Calculated properties

mBEEF gives the (001) surface plane of Al4FeY [Pmma, orthorhombic] (t_film = 20.0 Å) (remark: doubtful: it includes the strain energy of another functional's geometry) a surface energy σ of 1.44 J/m2.
rVV10 predicts that the neutral point defect H_{i} in VW3S5Se3 [P3m1, trigonal] (calculated in a cell of 36 atoms) has a density of electronic states g(E) within roughly 0.4 eV on either side of the Fermi level of 0.172 states/eV per atom, a spin polarization ratio near the Fermi energy of -2.79 %, a total magnetic moment per cell of 1.143 Bohr magnetons and a highest spin moment of any atom of 0.291 Bohr magnetons.
HSE12 predicts that the point defect Sc_{Hf} in HfGe2 [P3212, trigonal] (1 of 9 replaced) has a density of electronic states g(E) within roughly 0.4 eV on either side of the Fermi level of 0.294 states/eV per atom.
GGA-PBEsol predicts that the (001) surface plane of PdScSi [Pnma, orthorhombic] (t_film = 7.5 Å) has a work function φ of 3.53 eV.